Q: What does r2SCAN ΔSCF on r2SCAN+rVV10 geometries give for a surface O atom (bonded to H and 2 Hf; 0.3 Å below the adsorbate-free surface's top heavy atom) beside intact adsorbed SF6 on hydroxylated monoclinic HfO2 (-111) facet with 2.3 terminal OH and 2.3 μ-OH groups per nm² (surface coverage 0.76 nm⁻²) (remark: its lab check passed, but had no case like this)?
A: The E_B(O 1s) (adsorbate-free surface E_vac = 0, calibrated to one experimental line) is 536.31 eV, the O 1s chemical shift referenced to the substrate's own O 1s line is 1.11 eV, the initial-state O 1s chemical shift referenced to the substrate signal is 0.15 eV and the relaxation contribution to the O 1s chemical shift with respect to the substrate peak is 0.96 eV.

Q: What does a collision-limit estimate on ωB97M-V//PBE0-D3(BJ) give for the gas-phase reaction [YPh3]2 → 2 YPh3 (remark: not checked against measurements)?
A: The upper limit of log10 k∞ (k∞ in s⁻¹) at 200 °C is -13.0, the upper limit of log10 k∞ (k∞ in s⁻¹) at 300 °C is -6.9 and the upper limit of log10 k∞ (k∞ in s⁻¹) at 400 °C is -2.7.

Task: estimate the RPBE//rev-vdW-DF2 result for an adlayer of AlCl on Mo(110) (1.12 nm² cell) (remark: not checked against measurements).
Answer: average chemisorption or physisorption energy per adsorbate at 13.4 per nm², negative if bound -1.45 eV

Task: estimate the DFT-r2SCAN result for a defect pair of an interstitial hydrogen atom and substitutional fluorine on the oxygen site in α-alumina (defect charge of 0) (remark: such values missed their lab check).
Answer: ΔE_B(O 1s) w.r.t. perfect bulk (initial-state approx., 1 atom, 2.5 Å from defect center) 0.34 eV, mean initial-state O 1s binding energy shift from the pristine crystal for 2 atoms at 2.6 Å from the defect centre, 3rd highest in value of 3 inequivalent sets there 0.09 eV, oxygen 1s initial-state chemical shift in binding energy, referenced to the perfect lattice, for the atom with the 2nd highest value among 3 distinct kinds lying 2.6 Å from the centre of the defect 0.25 eV, O 1s binding energy shift from the defect-free crystal in the initial-state approximation, for one atom 2.6 Å from the defect centre (highest value of 3 site types at this distance) 0.34 eV, ΔE_B(O 1s) w.r.t. perfect bulk (initial-state approx., 1 atom, 2.7 Å from defect center) -0.30 eV and ΔE_B(O 1s) w.r.t. perfect bulk (initial-state approx., 1 atom, 2.8 Å from defect center) -0.12 eV

Task: estimate the r2SCAN with a full core hole result for an O atom (neighbours Zn at 1.90 Å (which has 4 O), Zn at 1.92 Å (4 O), Zn at 2.14 Å (4 O), In at 2.15 Å (5 O)) in amorphous In-Ga-Zn oxide (In:Ga:Zn = 1:3:6) (defect-free, quenched sample 4, 1 eV broadening, energy scale calibrated to ZnO's measured peak) (remark: not checked against measurements; a learned potential made the glass).
Answer: σ_peak (O K-edge absorption, 1st of 3 peaks) 1.09 Mb, O K-edge XANES peak height (absolute cross section, 2nd of 3 peaks) 1.08 Mb and O K-edge XAS peak height (absolute cross section, 3rd of 3 peaks) 0.42 Mb

Task: estimate the rev-vdW-DF2 result for the dissociation of adsorbed SiH3N(CH3)2 into adsorbed N(CH3)2 and SiH3 on the Si-terminated C54 TiSi2(111) surface (remark: not checked against measurements).
Answer: energy of reaction with all species adsorbed separately -0.03 eV

Q: What does scalar-relativistic r2SCAN give for a free pair of neutral beryllium and aluminum atoms (lowest of the calculated electronic states)?
A: The highest occupied orbital eigenvalue ε_H at 0.6 Å is -5.51 eV, the highest occupied orbital eigenvalue ε_H at 0.7 Å is -5.29 eV, the highest occupied orbital eigenvalue ε_H at 0.8 Å is -5.16 eV, the highest occupied orbital eigenvalue ε_H at 0.9 Å is -5.09 eV, the highest occupied orbital eigenvalue ε_H at 1 Å is -5.06 eV and the highest occupied orbital eigenvalue ε_H at 1.1 Å is -5.05 eV.

Task: estimate the harmonic transition-state theory on optB88-vdW//rev-vdW-DF2 result for CH3CH(CH3)CH(CH3)CH3* → CH3CH(CH3)C(CH3)CH3* + H* on Ru(0001) (remark: the same calculation in rev-vdW-DF2 missed its lab check on barriers).
Answer: decadic logarithm of the forward rate coefficient in s⁻¹ at 200 °C 3.3, decadic logarithm of the forward rate coefficient in s⁻¹ at 300 °C 4.8, decadic logarithm of the forward rate coefficient in s⁻¹ at 400 °C 5.9, log10(k_rev/s⁻¹) at 300 °C, per site at unit coverages 7.3 and log10 of the reactive sticking coefficient at 300 °C -4.0

Q: What does PBEsol on r2SCAN+rVV10 geometries give for Al/Ta co-substituted rutile TiO2 (1 Al and 1 Ta per 8 f.u., each replacing one Ti) (most stable configuration found, (101)-oriented film pseudomorphic on RuO2, P1 symmetry, axes of the ideal rutile cell) (remark: not checked against measurements; for one orientation of the dopants)?
A: The average BEC of Ti along a is 6.21 e, the average Born effective charge of Ti along the b axis is 5.93 e, the ⟨Z*_cc⟩ of Ti is 6.93 e, the average BEC of Al along a is 3.66 e, the average Born effective charge of Al along the b axis is 3.55 e and the ⟨Z*_cc⟩ of Al is 4.19 e.

Task: estimate the RPBE//rev-vdW-DF2 result for splitting of chemisorbed CH3CCH into adsorbed CH2CCH and a hydrogen adatom on Si-terminated NiSi2(111).
Answer: transition-state energy relative to the adsorbed reactant 1.09 eV and E_TS − E(gas-phase reactant) 0.13 eV

Task: estimate the one-shot HSE06 on r2SCAN+rVV10 orbitals and geometries result for a free-standing (001) film of 6 cation layers cut from tetragonal (P42/nmc) Hf0.5Zr0.5O2 (indexed on a 3.6 × 3.6 × 5.2 Å cell, Hf and Zr in alternate planes, with 2 × (O replaced by NH) on each face per 26 Å² cell) (remark: not checked against measurements).
Answer: energy of the parent bulk crystal relative to the bulk monoclinic (P21/c) phase 125.5 meV per cation

Task: estimate the RPBE//r2SCAN+rVV10 result for the etch step (*N)3SiF + HF(g) + NH3(g) → (*N)2SiF2 + *NH + NH3(g) (HF breaking the Si-N back bond, with NH3 as the proton's relay) on amorphous Si3N4 surface terminated with 4.3 NH2 and 4.3 NH per nm² (attack on the 1.74 Å bond of the Si with pre-reaction bonds to F (1.61 Å) and N (1.74, 1.74, 1.75 Å), in a cell of 1.16 nm²) (remark: r2SCAN+rVV10 missed its lab check on barriers; a higher saddle may lie on the way; its edge-sharing tetrahedra may be unusually reactive; one patch of a glass that a learned potential made; one site of one small amorphous model; the surface is metastable, as it has a lower form).
Answer: activation energy from the adsorbed state 2.45 eV, relative TS energy (separated reactants = 0) 1.84 eV and reverse barrier height measured from the adsorbed product state 2.40 eV